DFT results

When the gas-phase reaction AlMe2(NMe2) → AlHMe2 + MeN=CH2 is calculated with PBE0-D3(BJ), the magnitude of the imaginary vibrational frequency at the first-order saddle point is 401 cm⁻¹, the TS C-H bond distance (cleaving bond) is 1.888 angstrom, the TS Al-N bond distance (cleaving bond) is 2.021 angstrom and the interatomic distance between aluminum and hydrogen in the transition state, for the bond that forms is 1.696 angstrom.
We ran HSE06 hybrid DFT on a Pt interstitial defect in sinoite (disilicon dinitride oxide) (remark: a lower state may be missing; a charge may not be stable; a further charge may be stable; the carriers may be the host's own; this method missed its lab check) and found that its q_min (lowest stable charge state) is -4 e.
We ran r2SCAN meta-GGA on LiPdIn2 (Fm-3m) (r2SCAN structure) and found that its ρ₀λ figure of merit in the constant-mean-free-path approximation is 12.1 ×10⁻¹⁶ Ω m².
When N_O + H near the interface of amorphous HfO₂ on amorphous InGa₃Zn₂O₈ (at a depth of 6.4 Å in amorphous InGa₃Zn₂O₈ from interface 1) is calculated with TASK (remark: one site in one model; the passivant doesn't stay bonded at the defect; includes a wider rearrangement of the stack; its depth differs with its charge; the same calculation in HSE06 missed its lab check), the E(+2/0) − E_V, with E_V of amorphous InGa₃Zn₂O₈ is 0.03 eV.
When the reaction Si-CH3 + H2S → Si-SH + CH4 of one molecule with one Si-CH3 bond in OSG network (SiCOH) of composition Si₂₇C₁₈O₄₅H₅₄ with 1.5 silicon atoms per CH3 group (attack on Si bonded to 3 O and 1 C, cleaving one 1.83 Å bond to C that carries 3 H and 1 Si, at 111°, 111° and 111° to that bond, site chosen for low TS energy) is calculated with rev-vdW-DF2 on r²SCAN+rVV10 geometries (remark: the same calculation in r2SCAN+rVV10 missed its lab check on reaction energies; the glass is a bond-switching model), the ΔE_rxn (vs. free molecule + empty glass, by-product removed to the gas phase, negative = favourable) is -0.62 eV.
When the reaction La(CH3COO)* + F* + CH3COOH(g) → La(CH3COO)2* + HF(g) at a top La atom (originally bonded to 9 F) on LaF₃(0001) facet (1.33 nm² slab cell) is calculated with RPBE//r²SCAN+rVV10 (remark: not checked against measurements), the reaction energy of the ligand's uptake is 0.52 eV.
We ran DD-RSH-CAM on Rh at the La position in A-lanthanum oxide and found that its d_NN(Rh–O) at q = +1 is 1.86 angstrom, its distance of the Rh atom from the lattice site, charge +1 is 0.98 angstrom, its d_NN(Rh–O) at q = 0 is 1.86 angstrom, its distance of the Rh atom from the lattice site, charge 0 is 1.05 angstrom, its d_NN(Rh–O) at q = -1 is 1.96 angstrom and its distance of the Rh atom from the lattice site, charge -1 is 1.09 angstrom.
We ran PBEsol on r²SCAN geometries on the model's 36 Ti atoms bonded to six N in the electrode in a stack of monoclinic HfO₂(010) slab contacted on both sides by TiN(001), with a surplus of 3.7 O atoms nm⁻² (remark: atoms' shifts narrowly missed their lab check; one small model of the interface) and found that its avg. Ti 2p ΔBE (initial state, vs. electrode-interior avg.) is 0.06 eV, its lowest Ti 2p binding energy shift in the initial-state approximation, relative to the average binding energy in the electrode interior is -0.03 eV and its maximum initial-state Ti 2p core-level shift relative to the mean line inside the electrode is 0.15 eV.
When HCHO(ads) → HCO(ads) + H(ads) on the Mo(110) surface is calculated with rev-vdW-DF2 (remark: this method missed its lab check), the intrinsic activation energy of the surface step, from the adsorbed reactant is 0.41 eV and the TS energy vs. gas-phase reactant is -1.98 eV.
When the aqueous cleavage of the Si-N bond of Si(OH)2-NH in the ring Si(OH)2NH(SiH2NH) (a cluster model of silicon nitride) by HF2⁻ (3 further explicit waters, etchant at 1 mol/L, associative path) is calculated with ωB97M-V/SMD//B3LYP-D4 (remark: this method missed its lab check), the ΔG of the reactant complex vs. separated reactants (25 °C) is 20.9 kJ/mol, the ΔG_TS1 relative to the sum of the isolated reactants (Si–F bond making, T = 25 °C) is 39.2 kJ/mol, the Gibbs energy of the addition intermediate at 25 °C measured from the isolated reactants is -69.5 kJ/mol, the G_rel(TS2) at 25 °C (Si–N bond rupture, isolated reactants = 0) is -53.8 kJ/mol and the G_rel of the product complex (25 °C, reference: infinitely separated reactants) is -109.2 kJ/mol.
When Si-C bond breaking in the Si(OH)₃-CH₂SiH₃ model cluster for SiC or SiCO (etchant: HF, solvent: water) (3 more waters included explicitly, 1 mol dm⁻³ etchant, proceeds dissociatively) is calculated with DLPNO-CCSD(T)/CBS//B3LYP-D4 plus ωB97M-V/SMD solvation (remark: this method missed its lab check), the Gibbs energy of activation at 25 °C taken as the largest increase from the reactants or any preceding minimum is 166.7 kJ/mol and the log10 of the pseudo-first-order Eyring rate constant per bond in s⁻¹ at 25 °C and 1 mol/L etchant is -16.4.
When Ag adatom on substrate-free graphene with a V_2 (divacancy) defect is calculated with r²SCAN+rVV10 (remark: not checked against measurements; leaving the opening costs more), the energy barrier for passing through the monolayer from its lowest-energy site is 2.11 eV.
When a Hf atom (in C12H27HfO3; bonded to 3 O, and to 2 O of the surface) of the adsorbed product of the step O-H* + Hf(OtBu)4 → O-Hf(OtBu)3* + tBuOH on (1̄11)-oriented monoclinic HfO₂ after surface hydroxylation (2.3 × 10¹⁴ terminal and 2.3 × 10¹⁴ bridging OH groups/cm²) (at a coverage of 0.76/nm²) is calculated with HSE06 ΔSCF on r²SCAN+rVV10 geometries (remark: its lab check passed, but had no case like this; its calibration, in a metal, may not carry over; the product may have lower forms; less sure for a transition metal in a compound), the Hf 4f7/2 core-electron binding energy (CEBE) from the adsorbate-free substrate's vacuum level on a scale anchored to one measured line is 21.38 eV.
When B on Ge's site next to Si on Ge's site in diamond-cubic Ge (Fd-3m) (at the measured lattice, charge -1, atom: Si with 1 B at 2.08 Å and 3 Ge at 2.44 Å, part of the defect) is calculated with r²SCAN ΔSCF (remark: such values missed their lab check; one k-point can split like atoms by about 0.3 eV; the frozen core may make Si's shifts 10 to 20% too large), the Si 2p core-level binding energy shift relative to substitutional Si on the Ge site in charge state 0 is -0.22 eV, the Si 2p initial-state CLS vs. Si_Ge (q = 0) is -0.27 eV and the final-state component of the Si 2p CLS (vs. Si_Ge with q = 0) is 0.05 eV.
When a single Co adatom on Ti(1 ML, pseudomorphic)/Ta(110) is calculated with transition-state theory on RPBE with PBEsol's prefactor (remark: not checked against measurements; functionals disagree on its spin; the added element's arrangement is assumed; the prefactor is assumed, and may be tenfold off), the exchange frequency per pathway with a surface atom at 25 °C is 7.6e-07 s⁻¹, the exchange frequency per pathway with a surface atom at 100 °C is 0.0037 s⁻¹, the exchange frequency per pathway with a surface atom at 250 °C is 60 s⁻¹ and the exchange frequency per pathway with a surface atom at 400 °C is 13000 s⁻¹.
When an isolated system of one neutral gallium atom and one neutral niobium atom (lowest electronic state found, head-on collision, vs. center-of-mass energy) is calculated with scalar-relativistic LDA (remark: not checked against measurements), the r_min at 1000 eV is 0.611 angstrom and the r_min at 3000 eV is 0.4335 angstrom.
We ran transition-state theory on r²SCAN+rVV10 on the reaction Sn (second layer) + Ge (top layer) → Sn (top layer) + Ge (second layer) (direct exchange between the top two layers; the two bonded atoms swap places directly, with no adatom or vacancy to help) on clean Si(001)-(2×1) capped with a single atomic layer of Ge (in-plane supercell area 2.36 nm²) (remark: not checked against measurements; a bare dimer is flat rather than buckled in some state) and found that its log₁₀ of the first-order rate constant for barrier crossing at 400 °C, in s⁻¹ is 4.4, its log₁₀ of the first-order rate constant for barrier crossing at 600 °C, in s⁻¹ is 6.4, its log₁₀ of the first-order rate constant for barrier crossing at 800 °C, in s⁻¹ is 7.7 and its log₁₀ of the first-order rate constant for barrier crossing at 1000 °C, in s⁻¹ is 8.6.
When the antiphase boundary with (110) as its boundary plane in gallium phosphide (F4̄3m, No. 216) (hole-doped to 2×10²⁰ free carriers/cm³, after lateral sliding from ideal registry) is calculated with HSE06 on r²SCAN geometries (remark: not checked against measurements; the cell has little or no gap), the fault energy per unit area is 554 mJ/m².
We ran HSE06 on r²SCAN geometries on an O atom (bonded to 4 In; 3.10 Å from the defect) at an O vacancy (charge +2; the missing O was bonded to 3 In and 1 Ga; nearest metals Ga at 2.1 Å, In at 2.5 Å, In at 2.5 Å, In at 2.7 Å and In at 3.3 Å) in amorphous In-Ga-Zn-O (In:Ga:Zn = 3:1:1) (remark: such values missed their lab check; a learned potential made the glass) and found that its ¹⁷O quadrupolar coupling constant C_Q is 1.97 MHz.
When LiSrGe2 (Pnma) (r2SCAN structure, axes b < a < c) is calculated with r²SCAN+SOC + Boltzmann transport with a constant relaxation time (remark: the same calculation in r2SCAN missed its lab check on Hall coefficients for a constant mean free path; a component's sign depends on the scattering that is assumed; so anisotropic that a polycrystal's value can lie far from the mean), the initial slope dρ_H/dB of the ordinary Hall resistivity for B ∥ a at 295 K (negative if electron-like) is -1.19 ×10⁻¹⁰ m³/C, the ordinary R_H at 295 K (H ∥ b, low-field limit, negative if electron-like) is -6.07 ×10⁻¹⁰ m³/C, the low-field ordinary Hall coefficient R_H at 295 K for B ∥ c is 2.28 ×10⁻¹⁰ m³/C and the ordinary Hall coefficient R_0 in the weak-field limit at 295 K, averaged over directions (negative for electron-like carriers) is -1.66 ×10⁻¹⁰ m³/C.
We ran r²SCAN on r²SCAN+rVV10 geometries on a C atom (bonded to H, 2 C and Hf; one of 5 alike) of intact adsorbed HfCp(NMe2)3 on clean Ru(0001) surface (at a coverage of 0.99/nm²) and found that its Bader atomic charge q(C) in the electronic ground state is -0.16 e and its peak-to-peak variation of the initial-state carbon 1s shift among like atoms is 0.13 eV.
We ran B2GP-PLYP-D3(BJ)//ωB97X-D3(BJ) on the reaction SnCl(NH₂)(g) + e⁻ → SnCl⁺(g) + NH₂(g) + 2e⁻ (remark: not checked against measurements) and found that its thermochemical reaction threshold ΔE(0 K) is 10.38 eV.
When pseudomorphic Ti/Au(100) is calculated with RPBE (remark: the same calculation in r2SCAN+rVV10 missed its lab check on wetting), the wetting energy per atom for monolayer 1 (relative to unstrained bulk metal, negative if wetting is favorable) is 0.30 eV, the energy cost per atom of growing monolayer 2 from strain-free bulk metal is -0.51 eV, the energy cost per atom of growing monolayer 3 from strain-free bulk metal is 0.12 eV, the areal energy cost of depositing the first monolayer from the bulk metal (negative if favorable) is 0.55 J/m^2, the E_b(1 ML) = (E_slab + N E_atom − E_ML/slab)/N is 4.51 eV and the overlayer-to-subsurface energy difference per atom, E_sub − E_surf, for the first ML capped by one substrate layer is -1.34 eV.
We ran HSE06 on r²SCAN+rVV10 geometries on a self-standing TiO₂(100) film of 8 cationic layers derived from the bulk brookite structure (indexed with a = 9.2 Å, b = 5.4 Å, c = 5.1 Å, no adsorbates) (remark: not checked against measurements; these methods wrongly put other TiO2 phases below rutile) and found that its energy relative to bulk rutile (P42/mnm) is 172.4 meV per cation and its parent-crystal energy referenced to the bulk P42/mnm rutile phase is -41.7 meV per cation.
We ran r2SCAN meta-GGA on O on C's site next to a vacancy of C in 4H-SiC (P63mc) (4H polytype, charge 0, on the C site with 4 Si at 1.89 Å and the C site with 4 Si at 1.88 to 1.90 Å, atom: O with 3 Si at 1.84 to 1.85 Å, part of the defect) (remark: the vacancy's electrons may be shared out unevenly) and found that its ground-state q_Bader(O) is -1.68 e.
We ran LAK on r²SCAN geometries on an O atom (bonded to 2 Ga and 1 Zn; 3.34 Å from the defect) at an O vacancy holding one H (charge +1; as H on metal; the missing O was bonded to 1 In, 1 Ga and 2 Zn; nearest metals Zn at 1.9 Å, Zn at 1.9 Å, In at 2.3 Å, Ga at 2.9 Å and Ga at 3.6 Å) in amorphous In-Ga-Zn-O (In:Ga:Zn = 1:1:2) (remark: such values missed their lab check; a learned potential made the glass) and found that its ¹⁷O quadrupolar coupling constant C_Q is 5.32 MHz.
We ran r2SCAN meta-GGA on SiOCH-capped NiAl(110) in the CsCl structure, thin cap generated by melt-quench (61×10¹⁴ atoms/cm² in the layer, 2-sample average, 93 Å² lateral cell) (remark: not checked against measurements; a learned potential made the layer) and found that its share of surface-reflected electrons that conserve k∥ is 0.32 and its fraction of electrons reflected into a different band is 0.14.
We ran LAK on interstitial H in a heterostructure of monoclinic HfO₂(010) between Mo(110) electrodes (1.2 Å from the outermost electrode layer at interface 1, areal density 9.4×10¹³ cm⁻²) (remark: one site in one model; not checked against measurements) and found that its E_f at the electrode's E_F (H₂ molecule reference) is -0.56 eV.
When the gas-phase ion-pair formation e⁻ + NbCl5(NH3) → NbCl5⁻ + NH3⁺ + e⁻ is calculated with PBE0-D3(BJ)//ωB97X-D3(BJ) (remark: not checked against measurements), the thermochemical reaction threshold ΔE(0 K) is 7.93 eV.
We ran LC-ωPBE-D3(BJ)/SMD//B3LYP-D4 on the aqueous reaction H2O + Si(GeH3)2(OSiH3)2 → Si(OH)(GeH3)(OSiH3)2 + GeH4 (undissociated molecules at 1 mol/L in pure water, no explicit solvent) (remark: checked against only a few measurements) and found that its ΔG of reaction (25 °C) is -101.3 kJ/mol.
We ran RPBE//rev-vdW-DF2 on the splitting of Si₂H₆* into 2 SiH₃* on the PtSi(011) slab terminated by Si atoms (axes ordered b < a < c) (remark: the reactant is unbound in this method, so this means little) and found that its intrinsic activation energy of the surface step, from the adsorbed reactant is 0.73 eV.
When an epitaxial Nb film lattice-matched in plane to single-layer MoS₂ is calculated with r²SCAN+rVV10, the minor principal misfit strain against its own bcc (110) (+ tensile, − compressive) is -3.7 %, the most tensile principal misfit strain, measured from its own bcc (110) (compression negative) is 18.0 % and the biaxial misfit strain relative to fcc (111) at equal atomic volume (tensile positive) is 8.1 %.